Simulation summary

| crystal | space group | system | theory | V/N [A^3/atom] |
|---|---|---|---|---|
| Au<sub>3</sub>InO<sub>2</sub> | R-3m | - | PBE+D3(BJ) | 19.5 |
| TiCrCN | Cm | ε<sub>biax</sub> = +2.4% in the (001) plane | MACE-MPA-0 (machine-learned potential) | 9.0 |
| ZnCdTe<sub>2</sub> | R3m | - | MACE-MPA-0 (machine-learned potential) | 33.2 |
| Al<sub>5</sub>Zn<sub>2</sub>Cu<sub>3</sub> | Cm | under uniaxial strain of +1.2% in the [001] direction | LDA | 14.1 |
| Ga<sub>3</sub>InSe<sub>2</sub>S<sub>2</sub> | P3m1 | ε<sub>biax</sub> = +3.6% in the (0001) plane | PBE+D3(BJ) | 25.5 |
| Hg<sub>4</sub>Se<sub>3</sub>S | P-43m | - | BLYP | 32.4 |
| NiCo<sub>2</sub>Mo<sub>3</sub> | Cmmm | - | PET-OMat-S (machine-learned potential) | 13.0 |
| AlLa<sub>5</sub>O<sub>9</sub> | P3m1 | - | SevenNet-l3i5 (machine-learned potential) | 15.5 |